First-principles data

Task: estimate the rev-vdW-DF2 result for Zr₂Mn₂Co₂SnPb (P4̄m2) (SL with (m, n) = (1, 1)) (remark: not the ground state; doubtful: it includes the strain energy of another functional's geometry).
Answer: formation energy 0.0 eV/atom

Task: estimate the PBEsol result for CdZn₅Se₃S₃ (R3) (SL with (m, n) = (1, 1)).
Answer: hole eff. mass (directional harmonic avg.) 0.300 m₀

Task: estimate the HSE06 result for Cs₃RbK₂BiAs (P3m1) (SL with (m, n) = (2, 2)).
Answer: theoretical energy gap 0.4 eV

Task: estimate the SOGGA result for ordered Hf₂AuAl₀.₅In₀.₅ (P4/nmm) (SL with (m, n) = (2, 2)).
Answer: electronic density of states near the Fermi level (within about 0.4 eV) 0.796 states/eV per atom

Task: estimate the PET-OMat-S (machine-learned potential) result for Hf₂AuIn intermetallic (I4/mmm).
Answer: atomic volume 20 A^3/atom

Q: What does r2SCAN give for W₂Ag₂CuAl₃ intermetallic (P4mm) (remark: doubtful: the average over energy may be far from the value at the Fermi level itself, and can even change the other way)?
A: The electronic density of states near the Fermi level (within about 0.4 eV) is 0.549 states/eV per atom.

Q: What does MS-B86bl give for MoWPt2Pd2 (Pmm2) (1 + 1 superlattice)?
A: The theoretical energy gap is 0.0 eV.

Task: estimate the PBEsol result for D019 Ti₃Sn (P6₃/mmc).
Answer: electronic density of states near the Fermi level (within about 0.4 eV) 1.208 states/eV per atom

Task: estimate the PET-MAD-S 1.6 (machine-learned potential) result for CaPt2BiSb (P21/m).
Answer: G_Hill 14.01 GPa, polycrystalline Young's modulus (Hill) 39.76 GPa, maximum zone-centre phonon frequency ω_max of the modelled cell 196.4 cm^-1, ν (Hill average) 0.419, polycrystalline longitudinal sound velocity 3.075 km/s and transverse elastic wave velocity in the polycrystal 1.148 km/s

Task: estimate the PET-OMAD-S (machine-learned potential) result for ordered Ta₀.₅Nb₀.₅B₂ (P6/mmm) (SL with (m, n) = (2, 2)).
Answer: atomic volume 9 A^3/atom

Task: estimate the HSE06 result for Ca2Sn2AsP (P4mm).
Answer: electronic density of states near the Fermi level (within about 0.4 eV) 0.190 states/eV per atom, G_Hill 27.84 GPa, polycrystalline Young's modulus (Hill) 70.04 GPa, C11 80.83 GPa, C12 54.36 GPa and C13 16.44 GPa

Q: What does HSE06 give for AgGa₃AsPSe₂ (Pmm2) (SL with (m, n) = (1, 1))?
A: The mass per unit volume is 5.176 g cm⁻³, the nearest-neighbor distance averaged over all atoms is 2.444 angstrom, the length of lattice vector a is 3.949 angstrom, the unit-cell edge length b is 3.952 angstrom, the unit-cell parameter c is 11.94 angstrom and the avg. distance from As to its 4 NNs is 2.439 angstrom.